Calculated properties

Task: estimate the optB88-vdW//rev-vdW-DF2 result for CH3CH2I* → C2H5* + I* on Ru(0001) precovered with 2.9 tmm nm⁻² (1.02 nm² cell, tmm: trimethylenemethane) (remark: not checked against measurements).
Answer: reaction energy at infinite separation of the adsorbed species -1.15 eV

Q: What does PBEsol ΔSCF on r2SCAN geometries give for an O atom (bonded to 1 Si at 1.66 Å, 1 Al at 1.88 Å and 1 Ru at 2.20 Å; bonded to the added Al; 1.6 Å into the amorphous SiO2 from the electrode's outer plane) at Al on Ru's site (in the electrode's outer plane) in a stack of Ru(0001)/a-SiO2/Ru(0001) MIM structure with 1.1 added oxygen atoms per nm² (remark: atoms' shifts narrowly missed their lab check; one small model of the interface; the oxide's binding energies are probably too high)?
A: The O 1s CEBE (zero at E_F, scale calibrated to one measured line) is 530.95 eV.

Q: What does r2SCAN on r2SCAN+rVV10 geometries give for 2H-WSe2 (P63/mmc) with F on 6.25% of the Se sites (2.0×10²¹ cm⁻³) (bulk layered crystal, periodic array of neutral dopants, at the undoped r2SCAN+rVV10 lattice, site symmetry m, no spin-orbit coupling) (remark: not checked against measurements; another form is close in energy, and other methods may prefer it)?
A: The shift on doping of the fourth-lowest level into which the conduction band edge splits (majority spin) is 0.269 eV and the spectral weight of the fourth-lowest level into which the conduction band edge splits (majority spin) is 13 %.

Task: estimate the PBEsol on HSE06 geometries result for a lithium–aluminum defect pair (Li_Ga–Al_Ga) in beta-gallium sesquioxide (charge +1, spin 3/2, on the Ga site with 4 O at a mean 1.84 Å and the Ga site with 6 O at a mean 2.00 Å, about C1 symmetry, nucleus: O with 1 Al at 1.94 Å, 1 Li at 1.94 Å and 1 Ga at 2.05 Å, with the most spin) (remark: the ground state is unsure).
Answer: ¹⁷O Fermi contact term -8.87 MHz, anisotropic part b of the ¹⁷O hyperfine interaction (A∥ = a_iso + 2b) -33.4 MHz, ¹⁷O C_Q -10.2 MHz and spin density integrated over the atom's Voronoi cell 0.722 electrons

Task: estimate the DFT-r2SCAN result for a Ga atom (bonded to 4 O; 2.56 Å from the defect) at an O vacancy (charge +2; the missing O was bonded to 3 Ga; nearest metals Ga at 2.2 Å, Ga at 2.6 Å, Ga at 2.6 Å, Ga at 3.1 Å and Ga at 3.2 Å) in amorphous In-Ga mixed oxide with a molar In-to-Ga ratio of 1:2 (remark: not checked against measurements; a learned potential made the glass; includes a lasting rearrangement of the glass; without the cell's charged background, about 0.2 eV higher per unit of positive charge; with the core hole its sign may differ).
Answer: initial-state Ga 1s binding energy relative to the average for gallium in the defect-free film -0.18 eV and initial-state chemical shift of the Ga 1s XPS binding energy from the same atom's defect-free value 0.14 eV

Q: What does RPBE//r2SCAN+rVV10 give for the reaction B-O-H* + InMe3 → B-O-InMe2* + CH4 (next cycle's ligand exchange; following O-H* + BCl3 → O-BCl2* + HCl and then O-BCl2* + H2O → O-BCl(OH)* + HCl and then O-BCl(OH)* + H2O → O-B(OH)2* + HCl; the grafted B is bonded to one O of the surface) on α-cristobalite SiO2(101) with 4.9 single silanols per nm² (1.63 nm² cell) (remark: not checked against measurements; other bonds change too)?
A: The E_rxn (non-interacting reactants to non-interacting products) is -1.01 eV, the ΔE (separated reactants → adsorbed products, before desorption) is -0.90 eV and the ΔE_des (gaseous product) is -0.11 eV.

Q: What does RPBE give for Zn_5 on TiN(111):F, with F in all sites of the next N layer (no reaction with the surface) (remark: the same calculation in r2SCAN+rVV10 missed its lab check; a larger cell may hold a lower, longer shape; an idealized termination)?
A: The heaped or upright minus flat-lying energy difference is -0.30 eV.

Task: estimate the LAK on r2SCAN geometries result for an In atom (bonded to 5 O at 2.02 to 2.21 Å) in amorphous In-Zn mixed oxide with a molar In-to-Zn ratio of 2:1 (undefected host, quenched structure no. 6) (remark: such values missed their lab check, which had only other elements; a learned potential made the glass).
Answer: nuclear quadrupole interaction constant C_Q(¹¹⁵In) 166 MHz

Task: estimate the HSE06-D3(BJ)//r2SCAN+rVV10 result for the reaction Al(OiPr)* + 2 F* → Al vacancy + AlF2(OiPr)(g) at a top Al atom (originally bonded to 6 F) on α-AlF3(01-12) at its sixfold site (1.92 nm² cell) (remark: not checked against measurements).
Answer: etch product desorption energy 5.78 eV

Q: What does r2SCAN on r2SCAN+rVV10 geometries give for a Cl atom (bonded to 3 Rh of the surface; one of 2 alike) of the adsorbed product of the step TiCl3* → TiCl2* + Cl* (earlier: TiCl4 dissociates at its bond to Cl) on clean Rh(111) (areal coverage of 1.01 per square nanometer) (remark: the product may have lower forms)?
A: The ground-state Bader charge of Cl is -0.41 e, the QTAIM charge of Cl in the presence of the core hole, including the hole's charge is -0.01 e and the Bader electron gain ΔN of the adsorbate in response to core ionization (overestimates the transferred charge) is 0.66.

Q: What does rev-vdW-DF2 give for the band of the antisymmetric Si-N stretch of NH bonded to two Si (2 modes per cell) at the reacting site before the step N-H* + HfBr4 → N-HfBr3* + HBr on β-Si3N4(0001) with 6.0 NH2 and 6.0 NH per nm² (1.5 nm² cell) (remark: such values missed their lab check in r2SCAN+rVV10; less sure, as it couples to atoms that were held)?
A: The intensity-weighted average harmonic wavenumber is 925 cm^-1.

Q: What does RPBE give for a single Re adatom on Ag(111) (remark: the same calculation in r2SCAN+rVV10 missed its lab check on metal adatoms)?
A: The E_b of the adatom relative to the free atom (negative = bound) is -1.442 eV.

Task: estimate the B2GP-PLYP-D3(BJ)//ωB97X-D3(BJ) result for gaseous NbCl4(NEtMe) (name: tetrachloro(ethylmethylamido)niobium) (remark: not checked against measurements).
Answer: IP_vert 9.69 eV, EA (vertical) 2.04 eV, AEA 2.45 eV and vertical electron detachment energy of the anion 2.69 eV

Task: estimate the DFT-r2SCAN result for Al0.75Sc0.25N:Zr with compensating cation vacancies, layered hexagonal with the layers fixed flat, cation-site fractions 6.25% Zr and 2.08% vacant (epitaxially strained to the (0001) plane of the wurtzite phase at -1% biaxial strain, single Al32Sc12Zr3N48 SQS) (remark: not checked against measurements).
Answer: ΔE vs. wurtzite film 265.9 meV per formula unit

Q: What does PBEsol (partly with r2SCAN force constants) + T-matrix and Boltzmann transport give for a tantalum-on-carbon substitution in 4H-carborundum (4H polytype, C k site, charge state +3, off-site Ta resembling an interstitial-vacancy pair, free-carrier scattering neglected, directionally averaged) (remark: the same calculation in r2SCAN missed its lab check on dopants that give free carriers; the defect's scattering is probably a little low; from a small supercell, whose images affect the defect strongly)?
A: The critical defect concentration for a 10% drop in κ_L at 300 K is 5.6e+17 cm^-3 and the critical defect concentration for a 50% drop in κ_L at 300 K is 1.2e+19 cm^-3.

Task: estimate the transition-state theory on PBEsol with r2SCAN+rVV10's prefactor result for a single palladium adatom at an A-type step, with its square microfacet, on Re(0001) (remark: the same calculation in r2SCAN+rVV10 missed its lab check on barriers; the prefactor is assumed, and may be tenfold off).
Answer: frequency per pathway of exchange descent at the step edge at 25 °C 0.0086 s⁻¹, frequency per pathway of exchange descent at the step edge at 100 °C 7.0 s⁻¹, frequency per pathway of exchange descent at the step edge at 250 °C 14000 s⁻¹ and frequency per pathway of exchange descent at the step edge at 400 °C 990000 s⁻¹

Q: What does r2SCAN+rVV10 give for a regular Si-Si bond near the interface of SiO2 on Si(001) (model 3) (1.6 Å into the Si from interface 1, total charge 0, reaction: Si-Si + H2S → Si-SH + H-Si) (remark: one path at one site in one model; an end point may not be fully relaxed; the products have a lower arrangement; not checked against measurements)?
A: The final-state energy on the reaction path, measured from the unreacted neutral site and isolated H2S is 1.48 eV.

Q: What does DFT-PBEsol give for cadmium(II) telluride (F-43m) (under uniaxial tension along [211], all other stress components relaxed)?
A: The tensile stress (true) at 15% extension is 5.81 GPa, the tensile stress (true) at 17.5% extension is 6.44 GPa, the tensile stress (true) at 20% extension is 6.72 GPa, the tensile stress (true) at 21.2% extension is 6.70 GPa, the tensile stress (true) at 21.9% extension is 6.65 GPa and the tensile stress (true) at 22.5% extension is 6.42 GPa.

Task: estimate the DFT-r2SCAN result for the CsCl-type IrAl(110) / 4 atomic planes of rock-salt TiN(001) / CsCl-type IrAl(110) junction (bottom-to-top order, 7:10:7 commensurate interface supercell (surface cells per layer), max. strain 0.6%, layer-to-layer twist of close-packed rows 9°, then 9°) (remark: an idealized interface).
Answer: area-normalized net Bader charge of the bottom IrAl slab -1.6 e/nm², areal Bader charge density of the TiN 3.1 e/nm² and Bader net charge per unit area, upper IrAl -1.6 e/nm²

Task: estimate the DD-PBE0 on HSE06 geometries result for a molybdenum-on-tin substitution in rutile tin(IV) oxide (P42/mnm) (charge 0, spin 1, about C2h symmetry, nucleus: O with 2 Sn at 2.05 to 2.06 Å and 1 Mo at 2.06 Å, 2.06 Å from the atom with the most spin, mean of 2 alike).
Answer: ¹⁷O Fermi contact term 1.10 MHz, anisotropic part b of the ¹⁷O hyperfine interaction (A∥ = a_iso + 2b) -2.46 MHz, ¹⁷O C_Q 5.65 MHz and spin density integrated over the atom's Voronoi cell 0.065 electrons

Q: What does BEEF-vdW on rev-vdW-DF2 geometries give for an ordered monolayer of the sulfonic acid C18H38O3S (R-SO3H → RSO3* + ½ H2, R = octadecyl) on clean W(110) (coverage 4.72 molecules nm⁻², 1 per surface cell) (remark: this kind of calculation missed its lab check; such changes were mostly too negative; its size may be too small, as electrons may leak into the layer)?
A: The overlayer-induced change in work function ΔW is -3.32 eV.

Q: What does DFT-PBEsol give for Mn substituting for Ni at the coincidence interface of NiAl(110) with bcc Ta(110) (0.70 nm² of interface per solute atom, supercell with 2:3 surface cells, rotation angle 0°, in-plane strains in Ta of 0.1% and 0.1%) (remark: the same calculation in r2SCAN missed its lab check; an idealized interface, with no sites tried inside the Ta; the conductor would break within itself first)?
A: The ΔW_sep per solute atom (Rice-Wang), solute on the NiAl fracture surface, negative for embrittlement is 0.39 eV.

Q: What does binary-encounter-Bethe (BEB) theory on G0W0 levels//ωB97X-D3(BJ) give for gaseous WCl5(NiPr2) (name: pentachloro(diisopropylamido)tungsten) (remark: not checked against measurements)?
A: The total electron-impact ionization cross section at 70 eV is 42.2 Å², the total electron-impact ionization cross section at 100 eV is 40.6 Å², the total electron-impact ionization cross section at 200 eV is 31.6 Å², the total electron-impact ionization cross section at 500 eV is 18.3 Å² and the total electron-impact ionization cross section at 1000 eV is 11.0 Å².

Task: estimate the RPBE//rev-vdW-DF2 result for the surface reaction SiH3Cl* → SiH3* + Cl* on CsCl-type RuSi (110), Ru/Si-terminated, carrying 12.3 F per nm² beforehand (supercell area of 0.97 nm²) (remark: not checked against measurements; the surface itself rearranges; the layer rearranges into a lower form than its reference; an adsorbed state may be short-lived; it may split as it lands; the layer has a lower arrangement that the search missed; may include a further rebuilding of the surface).
Answer: reaction energy at infinite separation of the adsorbed species 0.97 eV